{"compound": "the gas-phase dissociative ionization e⁻ + SiMe3(OtBu) → SiMe2(OtBu)⁺ + CH3 + 2 e⁻", "method": "B2GP-PLYP-D3(BJ)//ωB97X-D3(BJ)", "remark": "not checked against measurements", "thermodynamic threshold energy at 0 K [eV]": 9.53}
{"compound": "non-crystalline SiO2 with 4.1 surface OH groups per square nanometer", "system": "Hf(NO3)4 adsorbed on a full inhibitor layer of (dimethylamino)trimethylsilane (bound by SiMe3(NMe2) + H* → SiC3H9* + C2H7N; 2.8 per nm²), 1.45 nm² periodic slab, gas held at 10 Pa", "method": "transition-state theory on rev-vdW-DF2//r2SCAN+rVV10", "remark": "not checked against measurements; one patch of a glass that a learned potential made; the slab has a lower form; with estimated vibrations", "log10 of the equilibrium fractional coverage by the intact molecule at 250 °C, ignoring reactions": -9.2}
{"compound": "vacancy-compensated antipolar Pbca-Hf0.5Zr0.5O2 (6.25 cation% Gd, 3.12 cation% Ce, 1.56% of O sites vacant)", "system": "fully relaxed Zr15Hf14Gd2CeO63 supercell, one special quasi-random structure", "method": "HSE06 on r2SCAN+rVV10 geometries", "remark": "not checked against measurements; 4f levels left out", "highest occupied state relative to that of the ferroelectric Pca2_1 phase (anion alignment) [eV]": -0.08, "CBM relative to the polar Pca21 phase's CBM, anion-aligned [eV]": -0.05}
{"compound": "cubic diamond (carbon)", "system": "substitutional Hg, net magnetization 1 μB (q = -1), 0 μB (q = -2)", "method": "DD-r2SCAN", "remark": "such values missed their lab check", "0 K emission peak width (FWHM) for capture of a CBM electron by the -1 charge state [eV]": 0.15, "full width at half maximum of the emission band at 0 K for hole capture at charge -2 [eV]": 0.16}